Calculated properties

GaBP2 (R3m) by PBE => transverse speed of sound in a polycrystal 4.610 km/s, elastic Debye temperature 600.0 K
indium nitride InN (F-43m), +1% uniaxial strain parallel to [111] by PET-OMat-S (machine-learned potential) => energy relative to the unstrained cell 0.961 meV/atom, uniaxial stress, positive in tension 1.942 GPa
ordered MoS1.25Se0.75 (Pm) by PBE+D3(BJ) => volume 18.2 Å³ per atom
magnesium cadmium silicide MgCdSi (I-4m2) by SevenNet-0 (machine-learned potential) (remark: without LO-TO splitting) => highest zone-center phonon frequency 293 cm⁻¹
ordered InSe0.75S0.25, freestanding sheet by HSE06@PBE => calculated band gap 2.27 eV
cesium lanthanum titanium selenide CsLaTi2Se6 (P-6m2), at the lattice parameters of CsLaZr2Se6 by PBE => density of states within about 0.2 eV of the Fermi level 0.316 states/eV per atom
barium tin zirconium oxide BaSnZr2O6 (Pmm2) by PBEsol => shear modulus (Hill average) 65.32 GPa, Young's modulus (Hill average) 168.8 GPa, Poisson's ratio (Hill average) 0.292, longitudinal speed of sound in a polycrystal 6.046 km/s, transverse speed of sound in a polycrystal 3.275 km/s
PbLi2GeSe4 (I-4) by PET-MAD-S 1.6 (machine-learned potential) => formation energy -0.77 eV per atom
half-Heusler IrMnSb (F-43m) by PBE => net magnetic moment 1.00 μB per atom [lab value: saturation moment per atom = 1.27 μB (C1_b half-Heusler)]
titanium chromium nitride TiCrN2 (Imma) by PBEsol => volume 8.9 Å³ per atom
mercury lead telluride HgPbTe2 (P4/mmm) by vdW-DF2 => bulk modulus 30 GPa
TiSiC2 (P3m1) by LDA => bulk modulus 185 GPa